Computed values

compound & space group & case & theory & remark & ΔE_f [eV] \\
\hline
cubic AuSb & Fm-3m & neutral argon interstitial (Ar_i), 32-atom host supercell, Sb-rich regime & DFT-r2SCAN & doubtful & 2.67 \\
In2GaAl3P6 & C2 & neutral Al-on-In antisite (site 1 of 2), 36-atom cell, from the pure elements & PET-OMat-S (machine-learned potential) & - & -0.81 \\
monoclinic Cd2HgSeTe2 & Cm & neutral cadmium vacancy (V_Cd) (next to 2 Se and 2 Te), relative to the pure elements, supercell of 36 atoms & DFT-r2SCAN & - & 2.82 \\
tetragonal Zr3SiO8 & I-42m & neutral zirconium vacancy (V_Zr) (8-fold site), relative to the pure elements, supercell of 24 atoms & DFT-r2SCAN & - & 18.19 \\
La2PtSe & P63/mmc & neutral Pt-on-Se antisite, 32-atom cell, from the pure elements & rev-vdW-DF2 & doubtful: it includes the strain energy of another functional's geometry & 2.12 \\
monoclinic AgCu2Al5 & Cm & neutral aluminum vacancy (V_Al) (next to 8 Al and 5 Cu), relative to the pure elements, supercell of 24 atoms & SCAN+rVV10 & doubtful: it includes the strain energy of another functional's geometry & 1.42 \\
rhombohedral SrNi2As2O8 & R-3 & neutral nickel vacancy (V_Ni), relative to the pure elements, supercell of 52 atoms & r²SCAN+rVV10 & doubtful: it includes the strain energy of another functional's geometry & 4.26 \\
trigonal TaSn4S7Se3 & P3m1 & neutral selenium vacancy (V_Se) (site 2 of 3), relative to the pure elements, supercell of 45 atoms & rVV10 & - & 0.90 \\
hexagonal Zr6RhAl2 & P-62m & neutral antisite zirconium on the aluminum sublattice (Zr_Al), relative to the pure elements, supercell of 27 atoms & vdW-DF & doubtful: it includes the strain energy of another functional's geometry & 1.47 \\
Hg2Zn4SeTe5 & Cm & neutral Te-on-Hg antisite (next to 2 Se and 2 Te), 36-atom cell, from the pure elements & DFT-PBEsol & - & 1.62 \\
tetragonal Nb3In & P4/mmm & neutral indium vacancy (V_In), 32-atom host supercell, Nb-rich regime & r²SCAN+D3(BJ) & - & 2.69 \\
TiNi2Al5 & I4/mmm & neutral Al vacancy (13-fold site), 32-atom cell, from the pure elements & DFT-r2SCAN & - & 2.66 \\
antiperovskite Fe3ZnC & - & neutral zinc vacancy (V_Zn), relative to the pure elements, supercell of 35 atoms & SevenNet-0 (machine-learned potential) & - & 1.86 \\
orthorhombic Cs4TlBi3 & Pmm2 & neutral fluorine interstitial (F_i), relative to the pure elements, supercell of 32 atoms & DFT-HSE06 & doubtful: it includes the strain energy of another functional's geometry & -4.31 \\
trigonal Ti5NbAl2C4 & P3m1 & neutral niobium vacancy (V_Nb), relative to the pure elements, supercell of 48 atoms & PET-OMAD-S (machine-learned potential) & - & 4.63 \\
Ti5InGa2 & I4/mcm & neutral Ti-on-Ga antisite, 32-atom cell, from the pure elements & DFT-HSE06 & doubtful: it includes the strain energy of another functional's geometry & 1.18 \\
orthorhombic Pt3Cu5 & Cmmm & neutral platinum vacancy (V_Pt) (next to 10 Cu and 2 Pt), 32-atom host supercell, Pt-rich regime & DFT-r2SCAN & - & 1.64 \\
rhombohedral Sc4Cu2GaAl & R-3m & neutral aluminum vacancy (V_Al), relative to the pure elements, supercell of 32 atoms & DFT-PBEsol & - & 1.84 \\
Ba3ZrCr2O9 & P-3m1 & neutral H interstitial, 30-atom cell, from the pure elements & DFT-PBEsol & doubtful: the cell's symmetry or starting geometry may have kept it from a lower structure & 2.71 \\
monoclinic HfZrTi2Si8 & Pm & neutral silicon vacancy (V_Si) (site 8 of 8), relative to the pure elements, supercell of 24 atoms & SevenNet-0 (machine-learned potential) & - & 1.35 \\
orthorhombic TaNbMo2S8 & Pmm2 & neutral native sulfur interstitial (S_i), relative to the pure elements, supercell of 24 atoms & rev-vdW-DF2 & doubtful: it includes the strain energy of another functional's geometry & 1.82 \\
NbCo9Al2 & P4/mmm & neutral Nb-on-Al antisite, 48-atom cell, from the pure elements & DFT-PBEsol & - & 0.18 \\
TaW3SSe7 & Pm & neutral Se interstitial, 24-atom cell, from the pure elements & vdW-DF2 & doubtful: it includes the strain energy of another functional's geometry & 4.51 \\
orthorhombic ScBiFe2O6 & Amm2 & neutral oxygen vacancy (V_O) (next to 2 Fe and 1 Sc), relative to the pure elements, supercell of 30 atoms & DFT-HSE06 & not the ground state & 3.88 \\